Calculated properties

Formula; Space group; System; Method; DOS near EF (about ±0.2 eV) [states/eV per atom]; Electron spin polarization in an energy window around EF [%]; Largest local spin magnetic moment μ_spin [Bohr magnetons]; E_strained − E_unstrained [meV/atom]; Average in-plane stress (tensile positive) [GPa]
Fe₂NiPt; Cmmm, #65; -2% biaxial strain in the (010) plane; PBEsol; 0.649; -32.09; 2.633; 12.32; -8.013